Calculated properties

Q: What does r2SCAN molecular dynamics give for the recoil ejection of OH from the surface of rearranged form of hydroxylated hexagonal La2O3(0001), with OH (6.239 eV center-of-mass recoil of OH along the outward normal, with its O atom 0.76 Å below the highest atom and 2 O-La bonds to the substrate, cell area 1.20 nm², T = 0 K, one trajectory)?
A: The displacement of the most displaced slab atom as the departing OH clears the surface is 0.30 Å.

Task: estimate the r2SCAN molecular dynamics result for the recoil ejection of H2O from the surface of hydroxylated monoclinic HfO2(-111), with 2.3 terminal OH, 2.3 bridging OH and 2.3 H2O per nm² (one run with H2O recoiling as a unit at an initial 1.59 eV along the outward normal, bound to the surface by 1 O–Hf bond, its O starting 0.25 Å below the uppermost atom, 1.31 nm² supercell at 0 K) (remark: may be off, as the trajectory didn't conserve energy well).
Answer: displacement of the most displaced slab atom as the departing H2O clears the surface 0.57 Å

Task: estimate the r2SCAN molecular dynamics result for the recoil ejection of TiH from the surface of surface obtained by adding 5.6 H atoms per nm² to the bare (100) face of TiN (Ti at z_top − 2.37 Å (z_top = highest atom), TiH kicked as one unit along the outward normal with its shared ligands, bonded to the surface via 4 Ti-N and 3 H-Ti, A = 0.71 nm², T = 0 K, 9.044 eV recoil, single trajectory).
Answer: displacement of the most displaced slab atom as the departing TiH clears the surface 0.49 Å

Task: estimate the r2SCAN molecular dynamics result for the recoil ejection of AlCl from the surface of Cl/Al(100) at a coverage of 3.1 atoms/nm² (kick along the outward normal to the group fragment of 1 Al and 1 Cl as a whole with ligands that it shared with its neighbours, which has 6 Al-Al and 1 Cl-Al bonds to the surface and whose Al lies 3.98 Å below the highest atom, 1.27 nm² cell at 0 K, one trajectory after a recoil of 4.351 eV).
Answer: largest displacement in the slab (as the fragment of 1 Al and 1 Cl comes clear) 2.24 Å

Task: estimate the r2SCAN molecular dynamics result for the recoil ejection of HCl from the surface of reconstructed a-SiO2 surface with OH, further modified with 0.7 HCl per nm² (HCl with no covalent bonds to the surface and its Cl 0.22 Å below the highest atom, kicked as a whole along the outward normal with 0.5007 eV, 1.45 nm² cell, 0 K, single trajectory) (remark: a learned potential made the glass).
Answer: displacement of the most displaced slab atom as the departing HCl clears the surface 0.51 Å